slab model of the orthorhombic Pca21 HfO$_2$ (100) surface (free-standing, 7 cation layers), polar axis c, bare
functional: HSE06 on r²SCAN+rVV10 geometries
remark: not checked against measurements; the k-mesh can miss a band edge
two-surface average ionization energy (IE): 8.39 eV
electron affinity χ (two-surface average): 2.98 eV
calculated E$_{gap}$ (counting any surface states): 5.42 eV

slab model of the orthorhombic Pbcn Hf$_{0.5}$Zr$_{0.5}$O$_2$ (011) surface (free-standing, 12 cation layers), indexed on a 4.9 × 5.7 × 5.2 Å cell, Hf and Zr in alternate planes, bare
functional: one-shot HSE06 on r²SCAN+rVV10 orbitals and geometries
remark: not checked against measurements; the k-mesh can miss a band edge
ionization energy of the surface with the higher vacuum level: 8.18 eV
IE (lower-E$_{vac}$ face): 7.79 eV
higher-vacuum-level-side electron affinity: 2.62 eV
electron affinity χ at the face with the lower vacuum level: 2.23 eV
calculated E$_{gap}$ (counting any surface states): 5.56 eV

free-standing (010) slab of monoclinic (P21/c) ZrO$_2$ with 6 cation layers, with 1 HCl taken up on each face per 27 Å² cell
functional: one-shot HSE06 on r²SCAN+rVV10 orbitals and geometries
remark: this method missed its lab check; sensitive to the arrangement of H; the k-mesh can miss a band edge
ionization energy from the bulk VBM averaged over both surfaces: 9.10 eV

substrate-free ultrathin film of anatase-type TiO$_2$ (parent space group I41/amd, (001) orientation, 6 cation layers), 2×2 cell, with 6 H2O taken up on each face per 57 Å² cell
functional: one-shot HSE06 on r²SCAN+rVV10 orbitals and geometries
remark: this method missed its lab check; some molecules are loosely bound and turn easily; sensitive to the arrangement of H; the k-mesh can miss a band edge
ionisation potential from the bulk valence band maximum at the higher-vacuum-level face: 7.02 eV
ionisation potential from the bulk valence band maximum at the lower-vacuum-level face: 6.96 eV